Calculated properties

Compound & Space group & Case & Functional & Result \\
\hline
(101)-oriented rutile VO$_{2}$ surface & P4$_{2}$/mnm, tetragonal & top layer O, then V & r²SCAN & surface relaxation Δz of the outer O atoms (relative to the slab center, outward positive) 0.04 Å \\
(100)-oriented Ba$_{5}$Sb$_{4}$ surface & Cmce, orthorhombic & top layer Sb, then 2 Ba & r²SCAN+rVV10 & surface relaxation Δz of the outer Sb atoms (relative to the slab center, outward positive) -0.12 Å \\
La2Y2Sn2O & I4/mmm & (101) surface, ending in half a plane of YO over La & r²SCAN & surface relaxation Δz of the outer Y atoms (relative to the slab center, outward positive) -0.03 Å; surface relaxation Δz of the outer O atoms (relative to the slab center, outward positive) -0.24 Å \\
(010)-oriented rutile-like CoC$_{4}$N$_{6}$ surface & - & top layer N, then 2 C & r²SCAN & surface relaxation Δz of the outer N atoms (relative to the slab center, outward positive) -0.42 Å \\